{"formula": "face-centered cubic ruthenium metal", "case": "(111)-oriented surface, slab thickness = 6.5 Å", "xc": "PBE", "E_vac − E_F [eV]": 5.1, "measured": "Ru (P63/mmc): work function = 4.52 eV (mean of literature values, surface cleanliness less certain)"}
{"formula": "Ga2Al2Sr", "sg": "I4/mmm", "xc": "PET-OMat-S (machine-learned potential)", "volume per atom [A^3/atom]": 21}
{"formula": "TiZrSr2O6", "sg": "Fm-3m", "xc": "LDA", "volume per atom [A^3/atom]": 13}
{"formula": "WNbSe2Te2", "sg": "P3m1", "xc": "PBE+D3(BJ)", "DOS within ~0.4 eV of E_F [states/eV per atom]": 0.469}
{"formula": "AlGaO3", "sg": "R3c", "case": "(11-20)-oriented surface, slab thickness = 4.9 Å", "xc": "PBEsol", "electron affinity χ [eV]": 4.8}
{"formula": "Al3GaMg2O8", "sg": "R-3m", "xc": "r²SCAN", "computed largest energy gap near the Fermi level [eV]": 5.339, "computed E_LUMO − E_HOMO [eV]": 5.339}
{"formula": "HgTe (mercuric telluride)", "sg": "P3_221", "case": "iodine-for-tellurium substitution (I_Te), 1 out of 12", "xc": "r2SCAN+D4", "remark": "doubtful: it includes the strain energy of another functional's geometry", "energy of substitution [eV]": 0.0}
{"formula": "TiHfC2", "sg": "P3m1", "xc": "LDA", "volume per atom [A^3/atom]": 13}
{"formula": "Ni3Cu3Se5S", "sg": "P3m1", "xc": "r²SCAN", "ΔE_f [eV per atom]": -0.2}
{"formula": "HfLa2BaO6", "sg": "P2_1/c", "case": "(001)-oriented surface, slab thickness = 13.1 Å", "xc": "PBEsol", "γ_surf [J/m^2]": 1.1}
{"formula": "GeSi3", "sg": "P2_1/m", "case": "(010)-oriented surface, H-terminated 5.8 Å slab", "xc": "HSE06", "electron affinity χ [eV]": 2.8}
{"formula": "wurtzite aluminum antimonide", "sg": "P6_3mc", "xc": "PBE+D3", "computed direct gap E_g,dir [eV]": 1.000, "measured": "AlSb (cubic): smallest direct gap = 2.3 eV (4.2 K, at the Γ point)"}
{"formula": "InGaAsSb", "sg": "Pm", "case": "neutral As vacancy (next to 3 Ga and 1 In), 32-atom cell, from the pure elements", "xc": "PET-MAD-S 1.6 (machine-learned potential)", "energy of formation [eV]": 2.6}
{"formula": "Ge3SeS5", "sg": "C2", "xc": "optB88-vdW", "remark": "doubtful: it includes the strain energy of another functional's geometry", "ΔE_f [eV per atom]": -0.4}
{"formula": "Al2Ta3TiC2", "sg": "P3m1", "case": "neutral vacancy on the titanium sublattice (V_Ti), supercell size: 32 atoms, reference: pure elements", "xc": "PBEsol", "remark": "doubtful", "energy of formation [eV]": 5.0}
{"formula": "zinc-blende AlAs", "sg": "F-43m", "case": "(110) surface, 8.0 Å film", "xc": "LDA", "computed electronic band gap [eV]": 1.1, "measured": "bulk AlAs (zincblende, F-43m): band gap = 2.15 eV (300 K, indirect, excitonic gap, photoluminescence)"}
{"formula": "BiSbSe2Te", "case": "isolated sheet", "xc": "PBE", "ionization potential [eV]": 5.3}
{"formula": "sinoite (disilicon dinitride oxide)", "case": "(010)-oriented surface, slab thickness = 11.1 Å", "xc": "HSE06@PBE", "electron affinity χ [eV]": 3.0}
{"formula": "NbSi2", "case": "(0001) film, about 9 Å thick, with V for the outermost Nb", "xc": "r²SCAN", "DOS within ~0.2 eV of E_F [states/eV per atom]": 0.639}
{"formula": "Cd3SSeTe", "sg": "Imm2", "case": "(010)-oriented surface, slab thickness = 6.6 Å", "xc": "PBE", "ionization potential [eV]": 5.4}
{"formula": "InCuNi", "sg": "P3m1", "case": "(11-20)-oriented surface, slab thickness = 8.4 Å", "xc": "PBE", "E_vac − E_F [eV]": 4.4}
{"formula": "Al3BN4", "case": "sheet", "xc": "HSE06@PBE", "ionization potential [eV]": 6.2}
{"formula": "Zn4Se2TeS", "sg": "I-42m", "case": "(100) surface, 11.4 Å film", "xc": "PBEsol", "electron affinity χ [eV]": 4.2}
{"formula": "SnAg2BaS4", "sg": "I222", "case": "(001)-oriented surface, slab thickness = 12.5 Å", "xc": "PBE", "ionization potential [eV]": 5.0}